First-principles data

Q: What does transition-state theory on r2SCAN+rVV10 give for the reaction MoCl5 → MoCl5* (in which the surface's Si-Si bond parts) on H-passivated Si(110) with a single H bonded to every outermost Si atom (1.25 nm² cell, gas at 10 Pa) (remark: this method missed its lab check on sticking probabilities; the product can fall back, so it assumes a further step that takes 1 s; with estimated vibrations)?
A: The log10 of the site-normalised net rate (s⁻¹) at 150 °C, parallel reactions not considered is -14.2, the log10 of the site-normalised net rate (s⁻¹) at 250 °C, parallel reactions not considered is -14.1, the log10 of the site-normalised net rate (s⁻¹) at 350 °C, parallel reactions not considered is -14.0 and the log10 of the site-normalised net rate (s⁻¹) at 450 °C, parallel reactions not considered is -13.9.